Simulation summary

Q: What does r²SCAN give for F in hcp Ru at the symmetric tilt grain boundary with boundary plane (202̄1) and rotation axis [12̄10] (substituting on the most compressed Ru site, one solute atom per 0.72 nm²) (remark: this method missed its lab check)?
A: The solute segregation energy, referenced to a substitutional site in bulk Ru (negative values favour segregation) is -0.48 eV.